First-principles data

| Crystal | Symmetry | Method | Result |
|---|---|---|---|
| LaGaBr4 | C2/m | r2SCAN+rVV10 | ⟨q$_{Bader}$⟩(La) 2.00 e; ⟨q$_{Bader}$⟩(Ga) 0.69 e; ⟨q$_{Bader}$⟩(Br) -0.67 e |
| Ga$_{9}$Rh$_{2}$La | P6/mmm, no. 191 | DFT-r2SCAN | ⟨q$_{Bader}$⟩(La) 1.42 e; ⟨q$_{Bader}$⟩(Rh) -1.07 e; ⟨q$_{Bader}$⟩(Ga) 0.08 e |
| VTl$_{2}$Br$_{5}$ | Cmcm, no. 63 | r2SCAN+U+rVV10 | ⟨q$_{Bader}$⟩(Tl) 0.72 e; ⟨q$_{Bader}$⟩(V) 1.63 e; ⟨q$_{Bader}$⟩(Br) -0.61 e |
| SrAgGaGe2 | I-4m2 | DFT-r2SCAN | ⟨q$_{Bader}$⟩(Sr) 1.41 e; ⟨q$_{Bader}$⟩(Ag) -0.32 e; ⟨q$_{Bader}$⟩(Ga) 0.06 e; ⟨q$_{Bader}$⟩(Ge) -0.58 e |
| Co$_{12}$ScB$_{6}$ | R-3m, no. 166 | DFT-r2SCAN | ⟨q$_{Bader}$⟩(Sc) 1.74 e; ⟨q$_{Bader}$⟩(Co) 0.03 e; ⟨q$_{Bader}$⟩(B) -0.36 e |
| Cs3VBr6 | R-3c | r2SCAN+U+rVV10 | ⟨q$_{Bader}$⟩(Cs) 0.85 e; ⟨q$_{Bader}$⟩(V) 1.66 e; ⟨q$_{Bader}$⟩(Br) -0.70 e |
| Cu3Sn4 | C2/m | DFT-r2SCAN | ⟨q$_{Bader}$⟩(Cu) -0.21 e; ⟨q$_{Bader}$⟩(Sn) 0.16 e |
| C$_{15}$H$_{21}$BrO$_{2}$ | P2$_{1}$, no. 4 | r2SCAN+rVV10 | ⟨q$_{Bader}$⟩(C) 0.06 e; ⟨q$_{Bader}$⟩(H) 0.07 e; ⟨q$_{Bader}$⟩(O) -1.17 e; ⟨q$_{Bader}$⟩(Br) -0.10 e |